Formula, Symmetry, System, Method, Net spin moment of the cell [μB], Largest spin moment on one atom [μB]
Al2InScO6, R3, "neutral scandium vacancy (V_Sc), supercell size: 40 atoms", DFT (PBEsol), 3, 0.372